Calculated properties

[PBEsol on HSE06 geometries] sapphire (Al2O3), native aluminum interstitial, charge 0, spin 1/2, about C3 symmetry, nucleus: Al with 3 O at 1.80 Å and 1 Al at 2.24 Å, part of the defect, 2.42 Å from the atom with the most spin (remark: the state is in doubt; the isotropic part lacks core polarization): isotropic ²⁷Al hyperfine coupling a = 333 MHz, axial ²⁷Al hyperfine coupling b (A∥ = a + 2b) = 45.9 MHz
[r2SCAN on HSE06 geometries] wurtzite AlN in No. 186, aluminum vacancy, charge 0, spin 3/2, about C3v symmetry, nucleus: Al with 4 N at 1.89 to 1.91 Å, 5.94 Å from the atom with the most spin (remark: the isotropic part lacks core polarization): isotropic ²⁷Al hyperfine coupling a = 1.14 MHz, axial ²⁷Al hyperfine coupling b (A∥ = a + 2b) = 0.13 MHz